Computed values

r2SCAN+rVV10 gives Rh3Pb2Sn (P6/mmm) a theoretical VBM–CBM gap of 0.00 eV.